When one impact of a neutral 25 eV Ar atom on F/Si(100) at a coverage of 13.5 atoms/nm² (starting from the clean p(2×2) buckled-dimer surface) (incident along the normal, aimed at a point 0.1 Å from the highest atom, which is F, on a line that passes 0.10 Å from F 1.0 Å above the top and 1.01 Å from Si 0.2 Å below the top, slab at 0 K, depths below the host's highest atom, negative above it) is calculated with r2SCAN molecular dynamics (remark: one trajectory, not a mean), the distance of the incident particle from the nearest target atom 97.8 fs into the simulation is 2.56 angstrom, the distance of the incident particle from the nearest target atom 176.2 fs into the simulation is 2.76 angstrom, the distance of the incident particle from the nearest target atom 251.2 fs into the simulation is 2.94 angstrom, the distance of the incident particle from the nearest target atom 281.2 fs into the simulation is 3.11 angstrom and the distance of the incident particle from the nearest target atom 341.2 fs into the simulation is 4.04 angstrom.